At the r2SCAN level, a Ga atom (bonded to 4 O; 3.51 Å from the defect) at interstitial H (charge -1; as H on metal; nearest metals Ga at 1.6 Å, Zn at 2.4 Å, Zn at 2.4 Å, Zn at 2.8 Å and In at 3.0 Å) in low-density amorphous InGaZnO₄ (5.24 g/cm³) (remark: not checked against measurements; a learned potential made the glass; usually not the lowest form at this charge; without the cell's charged background, about 0.2 eV higher per unit of positive charge; with the core hole its sign may differ) shows an initial-state Ga 1s binding-energy shift (relative to its element's mean in the defect-free film) of -0.08 eV and an initial-state Ga 1s binding-energy shift (relative to the same atom without the defect) of 0.00 eV.